Simulation summary

- an O vacancy near the interface of HfO2/SiO2 on Si(001) (model 2), 0.5 Å into the amorphous SiO2 from interface 1, the upper (001) face of Si against SiO2, total charge 0, reaction: Si-Si + H2O → Si-OH + H-Si: HSE06 hybrid DFT (remark: one path at one site in one model; the bonds that change differ from those named; not checked against measurements) forward barrier 2.57 eV, reverse barrier 2.40 eV, reaction energy (final less initial state) 0.17 eV
- Zn2SnO4 (P4122), Ru on Sn's site, in the growth that favours it most, with chemical potentials relative to the elements of 0 eV for Ru and -2.02 eV for Sn: r2SCAN with HSE06 band edges (remark: not converged with the cell's size; not checked against measurements) formation energy with Fermi level at valence band top (charge +2) -2.23 eV
- the reaction CH3OH* → CH3O* + H* on Ir(211) precovered with 9.1 CO per nm², 1.09 nm² cell: r2SCAN+rVV10//rev-vdW-DF2 (remark: not checked against measurements) reaction energy (each species adsorbed separately) 0.38 eV
- elemental silicon, defect pair of a substitutional Au atom and a substitutional Ge atom, charge 0, spin 3/2, about C3v symmetry, nucleus: Si with 4 Si at 2.36 Å, 5.94 Å from the atom with the most spin, mean of 6 alike: HSE06 hybrid DFT (remark: the ground state is unsure) net spin on the atom (in its Voronoi cell) 0.033 electrons, net s spin on the atom (in its PAW sphere) 0.003 electrons, net p spin on the atom (in its PAW sphere) 0.013 electrons, net d spin on the atom (in its PAW sphere) 0.001 electrons
- *CH3OH → *CH3O + *H on C2H5*-precovered Ru(10-15), 5.9 C2H5* nm⁻², 1.35 nm² cell: harmonic transition-state theory on r2SCAN+rVV10//rev-vdW-DF2 (remark: the same calculation in rev-vdW-DF2 missed its lab check on clean surfaces' barriers; the layer has a lower arrangement that the search missed; the search may have missed a lower arrangement of the layer) log10 of the forward rate constant in s⁻¹ (200 °C) 7.5, log10 of the forward rate constant in s⁻¹ (300 °C) 8.5, log10 of the forward rate constant in s⁻¹ (400 °C) 9.1
- zinc monoxide, defect pair of Mg at the Zn position and Sn at the Zn position, charge +1, spin 1/2, about Cs symmetry, nucleus: Sn with 4 O at 2.02 to 2.03 Å, part of the defect and with the most spin: DD-PBE0 on HSE06 geometries (remark: probably depends on the cell's size; the isotropic part lacks core polarization) isotropic ¹¹⁹Sn hyperfine coupling a -9223 MHz, axial ¹¹⁹Sn hyperfine coupling b (A∥ = a + 2b) -0.28 MHz
- polar o-phase (Pca21) ZrO2 (011) film with 12 layers of metal ions and vacuum on both sides, polar axis c, with 3 H2O taken up on each face and 1 × (H⁺ taken off on the positive face and H⁺ added on the negative face) per 38 Å² cell: PBEsol on r2SCAN+rVV10 geometries (remark: not checked against measurements; some molecules are loosely bound and turn easily; sensitive to the arrangement of H) vacuum level at the polarization's positive face minus that at its negative face -0.62 eV
- reaction NO* → N* + O* on Si/Ti-terminated C54-TiSi2(131) (axes a < b < c): r2SCAN+rVV10//rev-vdW-DF2 (remark: not checked against measurements) reaction energy (each species adsorbed separately) -3.39 eV